First-principles data

the gallium mononitride (10-10) surface (5.6 Å thick) was studied in r2SCAN+rVV10, where its theoretical min. direct gap equals 2.167 eV. In the lab, bulk GaN (P63mc) shows a band gap of 3.39 eV (300 K).

Within WC, the wurtzite magnesium telluride (10-10) surface (P63mc) (8.0 Å thick) is found to have a theoretical min. direct gap of 2.433 eV. Experiment gives bulk MgTe (β, wurtzite, P63mc) a band gap of 3.49 eV (direct).

Within LDA, L12 TiCo3 (Pm-3m) is found to have a D(E) averaged from about 0.4 eV below to about 0.4 eV above EF of 1.399 states/eV per atom, a degree of spin polarisation around EF of -5.45 % and a maximum local spin moment of 0.110 μB.

CuIn4 (Ccce) was studied in r2SCAN+rVV10 (remark: doubtful), where its D(E) averaged from about 0.2 eV below to about 0.2 eV above EF equals 0.342 states/eV per atom.

Within SCAN, wurtzite boron monophosphide is found to have a theoretical E_gap of 1.33 eV. As measured, BP (phase not stated) has a band gap of 2.1 eV (indirect, approximate).

Within GGA-PBE, the point defect C_P in Al4P2AsSb (P-42m) (sublattice concentration 1/8) is found to have a lattice parameter a of 5.662 Å, a lattice constant c of 5.702 Å, an average distance from the dopant site to its 4 nearest neighbors of 2.019 Å and a lattice volume change on a per-atom basis of -3.424 %.

Within GGA-PBE, the point defect Al_Si (site 4 of 4) in GeSi2N4 (Pm) (sublattice concentration 1/8) (remark: doubtful: the moment doesn't fit the electron count, so bands are partly filled on this k-mesh) is found to have a theoretical max. energy gap near EF of 3.241 eV and a theoretical HOMO-LUMO gap of 0.000 eV.

Within PBE+D3(BJ), a sheet of ScSbSe2Te (R3m) (3 layers) is found to have a cleavage energy of 0.80 J/m².